Calculated properties

Formula	Symmetry	Functional	Magnetic moment [μB/atom]
Ca3Ga(BO3)3	R-3	DFT-r2SCAN	0.00
BCa3O3Sb	P6_3/mmc	r2SCAN+rVV10	0.00
CaZn3Pt4O12	Im-3	DFT-r2SCAN	0.00
gamma-LiFeO2	I41/amd	DFT-r2SCAN	0.00